Simulation summary

| Crystal | Symmetry | System | Functional | Remark | Result |
|---|---|---|---|---|---|
| gas-phase dissociation YCl2(NMe2)⁺ → YCl2⁺ + NMe2 | - | - | ωB97M-V//ωB97X-D3(BJ) | not checked against measurements | dissociation energy (T = 0 K) 2.47 eV |
| the reaction Ni(EtCp)2* → Ni(cyclo[C(CHCH3)CHCHCHCH])(EtCp)* + H* on Al/Ni-terminated NiAl(110) precovered with 7.3 CH3 per nm² | - | 1.64 nm² cell | r2SCAN+rVV10//rev-vdW-DF2 | the same calculation in rev-vdW-DF2 missed its lab check on clean surfaces' barriers | E_a from the adsorbed reactant 1.40 eV; transition-state level on the energy profile, with the gas-phase reactant as zero 0.56 eV; E_TS(covered) − E_TS(clean), both relative to the gas phase 0.47 eV |
| near-interface Fe_In in an a-HfO2/a-In2O3 stack | - | 3.0 Å from interface 1 on the amorphous In2O3 side | HISS | one site in one model; the glass itself may hold the carrier; includes a wider rearrangement of the stack; involves a charge at which the stack's own anions bond to each other | (+3/+1) charge transition level above the VBM of amorphous In2O3 2.02 eV; (+2/0) charge transition level above the VBM of amorphous In2O3 2.02 eV |
| Nb2N | P-31m | O migration by the interstitial mechanism, in the fastest direction, within the (001) plane, under 1 bar of O2, as if the solution stayed dilute and no compound formed | r2SCAN+rVV10 + harmonic transition-state theory on rescaled r2SCAN geometries and vibrations | not checked against measurements; beyond the dilute limit, so only a formal value | base-10 logarithm of the permeability in atoms per meter per second at 100 °C 31.7; base-10 logarithm of the permeability in atoms per meter per second at 400 °C 25.4; base-10 logarithm of the permeability in atoms per meter per second at 800 °C 22.5 |
| OH-covered monoclinic HfO2(-111) (2.3 terminal OH nm⁻², 2.3 bridging OH nm⁻²) | - | band of the symmetric Mo-O stretch of O bonded to Hf and Mo (one mode per cell) at the reacting site after the step O-H* + O-MoO2Cl* → (O)2MoO2* + HCl (earlier: MoO2Cl2 binds at O-H and loses Cl as HCl), 1.3 nm² per periodic cell | DFT-PBEsol | such values missed their lab check in r2SCAN+rVV10; other bonds also changed, which the equation doesn't show; the product may have lower forms | ν̃_harm 824 cm^-1 |
| 2H-MoS2:P (P63/mmc, [P] = 5.8×10²⁰ cm⁻³, 1.56% of S sites) | - | periodically doped layered bulk, dopants neutral, r2SCAN+rVV10 cell kept as before doping | r2SCAN+rVV10 | not checked against measurements | mean normal strain (ε_xx + ε_yy + ε_zz)/3 on freeing the cell -0.141 %; relative change in lattice parameter c on relaxing the cell -0.709 %; relative change in lattice parameter perpendicular to c at zero stress 0.142 %; doping-induced linear strain coefficient β (ε = βN) -2.45 Å3; calculated change in E_g due only to the lattice strain from the dopants -0.041 eV |
| bilayer of GaSe-type In2SeTe (Se-In-In-Te from the bottom) in AbbA CaaC stacking | - | stacking listed bottom to top, anions in uppercase | DFT (LDA) | not checked against measurements | E_rel (reference: AbbA BccB stacking) 6.58 meV per unit cell; interlayer distance between facing atomic planes 2.988 angstrom; out-of-plane potential difference (top minus bottom, in vacuum) 460.0 mV; interlayer shear mode (SM) frequency for rigid layers 13.3 cm^-1; interlayer breathing mode of rigid layers 23.4 cm^-1 |
| N at an interstitial site near the interface between (001)-oriented silicon and its SiO2 overlayer in model 2 | - | bonded to 3 Si (charge +1) or 3 Si (charge -1), 1.3 Å into Si from interface 1 | DFT-HSE06 | one site in one model | net spin moment, q = +1 0.00 Bohr magnetons; shortest bond length of the N atom, to Si, charge state +1 1.703 angstrom; net atomic charge on the N atom from IAO population analysis, charge state +1 -1.10 e |
| a-InGaZnO (In:Ga:Zn = 1:3:6) | - | O atom (bonded to 1 Ga and 2 Zn; 2.94 Å from the defect) at interstitial H (charge +1; as a hydroxyl; nearest metals Zn at 2.5 Å, Zn at 2.5 Å, Zn at 2.6 Å, Ga at 3.1 Å and In at 3.6 Å) | HSE06 on r2SCAN geometries | such values missed their lab check; a learned potential made the glass; includes a lasting rearrangement of the glass | ¹⁷O C_Q 4.64 MHz |
| gaseous Cl2 | - | name: chlorine | binary-encounter-Bethe (BEB) theory on G0W0 levels//ωB97X-D3(BJ) | this method missed its lab check | maximum total ionisation cross section by electron impact 6.73 Å² |
| amorphous In-Zn mixed oxide with a molar In-to-Zn ratio of 1:5 | - | Zn atom (bonded to 4 O; 2.54 Å from the defect) at interstitial H (charge -1; as a hydroxyl; nearest metals Zn at 2.4 Å, Zn at 2.5 Å, Zn at 2.7 Å, Zn at 2.8 Å and In at 2.8 Å) | DFT-r2SCAN | such values missed their lab check; a learned potential made the glass; it may ionize in a larger cell; metals trap two of the electrons, and in HSE06 such forms are almost never as stable as charge +1; includes a lasting rearrangement of the glass | nuclear quadrupole coupling constant C_Q of ⁶⁷Zn 32.7 MHz; electric field gradient asymmetry parameter 0.20 |
| ZnSe | No. 216 | Na_Zn at the Se core of the 30° Shockley partial dislocation, b = (1/6)⟨112⟩, line along ⟨110⟩, gliding on (111), most stable core structure found, 16.0 Å of dislocation line per defect | DFT-r2SCAN | not checked against measurements; includes the potential of a charged line, which depends on the cell | (+1/-1) transition level above the bulk valence band maximum for the defect at the dislocation core 1.07 eV |
| monoclinic ZrO2 | - | pair made of a Si dopant on a Zr site and an O interstitial, charge -1, spin 1/2, about C1 symmetry, nucleus: Zr with 7 O at 2.08 to 2.21 Å, 3.28 Å from the atom with the most spin | r2SCAN on HSE06 geometries | this charge is never the stable one; the isotropic part lacks core polarization; in a test radical the isotropic part was over 25% off the all-electron value | ⁹¹Zr dipolar hyperfine term T (A∥ = a_iso + 2T) -0.78 MHz |
| O vacancy plus H close to the interface between orthorhombic-phase Hf0.5Zr0.5O2(100) and amorphous Al2O3 | - | 0.7 Å from interface 1 on the amorphous Al2O3 side | DFT-HSE06 | one site in one model | net spin moment, q = +1 0.00 Bohr magnetons; shortest bond length of the H atom, to Al, charge state +1 1.716 angstrom; net atomic charge on the H atom from IAO population analysis, charge state +1 -0.26 e |
| bixbyite In2O3 | Ia-3 | Mg on In's site next to N on O's site, charge +1, spin 1/2, on the In site with 6 O at a mean 2.19 Å, about C1 symmetry, nucleus: In with 5 O at 2.08 to 2.20 Å, 3.06 Å from the atom with the most spin | DD-PBE0 on HSE06 geometries | - | NQCC of ¹¹⁵In -116 MHz; local spin population from Voronoi analysis 0.003 electrons |
| GaSb | No. 216 | struck Sb lattice atom, E_recoil = 13.1 eV, single run, T = 0 K, N = 144 atoms, CN = 4 (Ga), PKA direction [0.75 0.4 1], 54° off the PKA→Ga bond vector, impact parameter b = 1.4 Å to Sb 4.1 Å ahead | PBEsol on r2SCAN geometries | not checked against measurements | excess energy of the relaxed damaged cell over the undamaged cell 1.22 eV |